Calculated properties

compound	method	remark	result
HoHg(100) on Bi2S3(100)	r2SCAN+rVV10	this method failed a lab check: work of separation	ideal work of separation 0.61 J/m2
cubic PbTiO3(110) on cubic GaN(110)	r2SCAN+rVV10	-	ideal work of separation 1.59 J/m2; minimum distance across the interface d_min 1.82 Å; potential step due to the interface dipole -1.25 eV
hexagonal C(0001) on Ar(111)	r2SCAN+rVV10 with HSE06 band edges	this method failed a lab check: a barrier's change between two metals on one substrate	electron barrier height 3.74 eV; hole barrier height 6.67 eV
interface between Cu(001) and zircon-type YPO4(100)	r2SCAN+rVV10	-	interfacial distance 1.90 Å